First-principles data

Crystal	Method	log₁₀ of the free-hole density nh in cm⁻³	Acceptor transition level relative to the VBM [eV]	Supersaturation (μ − μ_sat) [eV]
SiC (polytype 4H, dopant Al, dopant concentration 10^18.35/cm³, growth temp. 1200 °C, anion share 1)	r2SCAN	17.71	0.160	-0.560